r²SCAN run on Sr2Ir4AlGe3 in P-4m2 finished: average Bader volume per Sr atom = 16.8 Å³, average Bader volume per Ir atom = 25.0 Å³, average Bader volume per Al atom = 6.9 Å³, average Bader volume per Ge atom = 15.6 Å³
r²SCAN run on Nb5Cr4Ru in P4/mmm finished: average Bader volume per Nb atom = 15.3 Å³, average Bader volume per Cr atom = 13.9 Å³, average Bader volume per Ru atom = 18.6 Å³
r²SCAN run on CaCu6As4 in I4/mmm finished: average Bader volume per Ca atom = 13.6 Å³, average Bader volume per Cu atom = 13.5 Å³, average Bader volume per As atom = 21.0 Å³
r²SCAN run on YbFe2P2 in I4/mmm finished: average Bader volume per Yb atom = 14.0 Å³, average Bader volume per Fe atom = 10.9 Å³, average Bader volume per P atom = 16.2 Å³